DFT results

Pb3CdSe4 [Amm2], at 4 GPa | M08-SO | onset of strong absorption (10 per μm): 3.523 eV | reflectance at 589 nm: 30.82 % | refractive index at 193 nm: 1.929 | extinction coefficient at 193 nm: 3.163
SnSi5N8 [Pm], +4.5% shear strain between [010] and [001] | GW (G0W0@r2SCAN) | onset of strong absorption (10 per μm): 6.125 eV | reflectance at 589 nm: 10.74 % | refractive index at 589 nm: 1.975 | extinction coefficient at 589 nm: 0.000 | refractive index at 193 nm: 2.371 | extinction coefficient at 193 nm: 0.208
Mg2PbZnTe4 [Pm], +1% uniaxial strain along [100] | GGA-PBEsol | onset of strong absorption (10 per μm): 1.877 eV | reflectance at 589 nm: 37.88 % | refractive index at 589 nm: 4.007 | extinction coefficient at 589 nm: 0.855 | refractive index at 193 nm: 1.151 | extinction coefficient at 193 nm: 2.162
Ba2BiTaO6 [R-3], at 4 GPa | r²SCAN | onset of strong absorption (10 per μm): 3.569 eV | reflectance at 589 nm: 16.70 % | refractive index at 589 nm: 2.382 | extinction coefficient at 589 nm: 0.000 | refractive index at 193 nm: 2.047 | extinction coefficient at 193 nm: 1.578
LaHfSbO6 [P312], -1% biaxial strain in the (11-20) plane | MS1 | onset of strong absorption (10 per μm): 4.787 eV | reflectance at 589 nm: 11.41 % | refractive index at 589 nm: 2.020 | extinction coefficient at 589 nm: 0.000 | refractive index at 193 nm: 2.433 | extinction coefficient at 193 nm: 0.439
HfGeO4 [C2/m], on the lattice of TiGeO4 | evGW0@r2SCAN | onset of strong absorption (10 per μm): 7.252 eV | reflectance at 589 nm: 9.056 % | refractive index at 589 nm: 1.861 | extinction coefficient at 589 nm: 0.000 | refractive index at 193 nm: 2.136 | extinction coefficient at 193 nm: 0.000
Cd2BiSbO6 [R-3] | r²SCAN | onset of strong absorption (10 per μm): 3.224 eV | reflectance at 589 nm: 16.46 % | refractive index at 589 nm: 2.365 | extinction coefficient at 589 nm: 0.000 | refractive index at 193 nm: 1.949 | extinction coefficient at 193 nm: 1.023
MgAl2GeO6 [P-3m1] | HSE06+D3(BJ) | onset of strong absorption (10 per μm): 6.307 eV | reflectance at 589 nm: 7.076 % | refractive index at 589 nm: 1.725 | extinction coefficient at 589 nm: 0.016 | refractive index at 193 nm: 1.981 | extinction coefficient at 193 nm: 0.204
BiOF [P3m1] | r2SCANh | onset of strong absorption (10 per μm): 3.541 eV | reflectance at 589 nm: 14.70 % | refractive index at 589 nm: 2.243 | extinction coefficient at 589 nm: 0.000 | refractive index at 193 nm: 2.853 | extinction coefficient at 193 nm: 1.575; vs observed: BiOF (zavaritskite, P4/nmm): refractive index = 2.213 (at 589 nm)
Li2TaBiO6 [R3], +1.5% shear strain between [0001] and [11-20] | HSE | onset of strong absorption (10 per μm): 3.568 eV | reflectance at 589 nm: 15.67 % | refractive index at 589 nm: 2.310 | extinction coefficient at 589 nm: 0.000 | refractive index at 193 nm: 2.691 | extinction coefficient at 193 nm: 0.529
NaLi2AcP2 [P-3m1], -1.6% uniaxial strain along [0001] | GGA-PBEsol | onset of strong absorption (10 per μm): 1.445 eV | reflectance at 589 nm: 37.73 % | refractive index at 589 nm: 3.769 | extinction coefficient at 589 nm: 1.212 | refractive index at 193 nm: 1.149 | extinction coefficient at 193 nm: 2.344
chalcopyrite CuBSe2 [I-42d], +1% biaxial strain in the (100) plane | r2SCANh | onset of strong absorption (10 per μm): 3.224 eV | reflectance at 589 nm: 26.22 % | refractive index at 589 nm: 3.099 | extinction coefficient at 589 nm: 0.000 | refractive index at 193 nm: 2.777 | extinction coefficient at 193 nm: 1.421
SrPbHf2O6 [Imm2], -0.75% biaxial strain in the (100) plane | HSE | onset of strong absorption (10 per μm): 5.065 eV | reflectance at 589 nm: 12.93 % | refractive index at 589 nm: 2.123 | extinction coefficient at 589 nm: 0.000 | refractive index at 193 nm: 2.899 | extinction coefficient at 193 nm: 0.770
SrCa3Po4 [Pm-3m], +0.5% biaxial strain in the (110) plane | HSE | onset of strong absorption (10 per μm): 3.177 eV | reflectance at 589 nm: 22.54 % | refractive index at 589 nm: 2.808 | extinction coefficient at 589 nm: 0.005 | refractive index at 193 nm: 1.947 | extinction coefficient at 193 nm: 2.227
zinc-blende ZnO, +1.12% shear strain between [110] and [001] | DD-RSH-CAM | onset of strong absorption (10 per μm): 3.315 eV | reflectance at 589 nm: 11.85 % | refractive index at 589 nm: 2.050 | extinction coefficient at 589 nm: 0.000 | refractive index at 193 nm: 1.879 | extinction coefficient at 193 nm: 0.425; vs observed: unstrained ZnO (P63mc): refractive index = 2 (visible)
K3SF [Pm-3m] | HSE | onset of strong absorption (10 per μm): 4.375 eV | reflectance at 589 nm: 7.953 % | refractive index at 589 nm: 1.786 | extinction coefficient at 589 nm: 0.000 | refractive index at 193 nm: 2.130 | extinction coefficient at 193 nm: 1.203
Al6NP4As [P3m1], at 6 GPa | MS1 | onset of strong absorption (10 per μm): 3.827 eV | reflectance at 589 nm: 23.89 % | refractive index at 589 nm: 2.911 | extinction coefficient at 589 nm: 0.067 | refractive index at 193 nm: 2.057 | extinction coefficient at 193 nm: 2.764
AgBC4P4 [P-43m] | HSE03 | onset of strong absorption (10 per μm): 3.925 eV | reflectance at 589 nm: 12.98 % | refractive index at 589 nm: 2.126 | extinction coefficient at 589 nm: 0.000 | refractive index at 193 nm: 1.010 | extinction coefficient at 193 nm: 1.357
BaZnO2 [P4/nmm] | r²SCAN | onset of strong absorption (10 per μm): 4.034 eV | reflectance at 589 nm: 12.88 % | refractive index at 589 nm: 2.120 | extinction coefficient at 589 nm: 0.000 | refractive index at 193 nm: 2.425 | extinction coefficient at 193 nm: 0.671
Cs2SnH5F [I4mm], on the lattice of Rb2SnH5F | r²SCAN | onset of strong absorption (10 per μm): 4.968 eV | reflectance at 589 nm: 8.938 % | refractive index at 589 nm: 1.853 | extinction coefficient at 589 nm: 0.000 | refractive index at 193 nm: 2.331 | extinction coefficient at 193 nm: 0.674
Cu2B2S3Se [Pc], +3% uniaxial strain along [100] | r²SCAN | onset of strong absorption (10 per μm): 2.969 eV | reflectance at 589 nm: 27.06 % | refractive index at 589 nm: 3.169 | extinction coefficient at 589 nm: 0.001 | refractive index at 193 nm: 2.675 | extinction coefficient at 193 nm: 1.238
Fr2NiH4 [I4/mmm] | DD-RSH-CAM | onset of strong absorption (10 per μm): 5.109 eV | reflectance at 589 nm: 5.663 % | refractive index at 589 nm: 1.625 | extinction coefficient at 589 nm: 0.000 | refractive index at 193 nm: 1.684 | extinction coefficient at 193 nm: 0.323
La3Cu3Sb4 [I-43d] | r²SCAN | onset of strong absorption (10 per μm): 1.270 eV | reflectance at 589 nm: 49.75 % | refractive index at 589 nm: 4.298 | extinction coefficient at 589 nm: 2.479 | refractive index at 193 nm: 1.236 | extinction coefficient at 193 nm: 2.310
HfSi3C4 [Amm2], Imm2 order with 42% unlike pairs | HSE | onset of strong absorption (10 per μm): 3.531 eV | reflectance at 589 nm: 24.32 % | refractive index at 589 nm: 2.946 | extinction coefficient at 589 nm: 0.000 | refractive index at 193 nm: 2.950 | extinction coefficient at 193 nm: 1.695
Ca2MgSi2Se7 [P-42_1m] | DD-PBE0 | onset of strong absorption (10 per μm): 4.254 eV | reflectance at 589 nm: 15.98 % | refractive index at 589 nm: 2.332 | extinction coefficient at 589 nm: 0.000 | refractive index at 193 nm: 2.453 | extinction coefficient at 193 nm: 1.752
In4Ga3AlSb8 [P-4m2] | TASK | onset of strong absorption (10 per μm): 1.819 eV | reflectance at 589 nm: 36.88 % | refractive index at 589 nm: 3.952 | extinction coefficient at 193 nm: 2.413
Cs4Au2PBi [Amm2], on the lattice of Cs4Ag2PBi | DD-RSH-CAM | onset of strong absorption (10 per μm): 2.170 eV | reflectance at 589 nm: 30.30 % | refractive index at 589 nm: 3.419 | extinction coefficient at 589 nm: 0.305 | refractive index at 193 nm: 1.050 | extinction coefficient at 193 nm: 1.176
BaAu2SiS3Se [P1], on the lattice of BaAg2SiS3Se | r²SCAN | onset of strong absorption (10 per μm): 2.422 eV | reflectance at 589 nm: 26.40 % | refractive index at 589 nm: 3.101 | extinction coefficient at 589 nm: 0.188 | refractive index at 193 nm: 2.182 | extinction coefficient at 193 nm: 1.686
RuAu2O2F4 [C2/m] | r²SCAN (remark: doubtful: it relaxed to a cell whose proportions differ from the given one's by over 8%) | onset of strong absorption (10 per μm): 0.998 eV | reflectance at 589 nm: 59.60 % | refractive index at 589 nm: 1.810 | extinction coefficient at 589 nm: 3.166 | refractive index at 193 nm: 1.548 | extinction coefficient at 193 nm: 0.704
MgCdZnSe3 [P6_3mc], at 1.5 GPa | GW (G0W0@HSE06) | onset of strong absorption (10 per μm): 4.033 eV | reflectance at 589 nm: 16.28 % | refractive index at 589 nm: 2.353 | extinction coefficient at 589 nm: 0.000 | refractive index at 193 nm: 2.580 | extinction coefficient at 193 nm: 1.518
WAlO4 [C2/m] | HSE | onset of strong absorption (10 per μm): 4.411 eV | reflectance at 589 nm: 17.21 % | refractive index at 589 nm: 2.418 | extinction coefficient at 589 nm: 0.000 | refractive index at 193 nm: 1.408 | extinction coefficient at 193 nm: 1.364
HF [Fm-3m], at 1.5 GPa | LDA | onset of strong absorption (10 per μm): 4.214 eV | reflectance at 589 nm: 13.99 % | refractive index at 589 nm: 2.195 | extinction coefficient at 589 nm: 0.000 | refractive index at 193 nm: 2.655 | extinction coefficient at 193 nm: 0.990